## amorphous Zr73Si27 oxide
r²SCAN+rVV10 results
remark: a learned potential made the glass
mass density ρm: 4.69 g/cm^3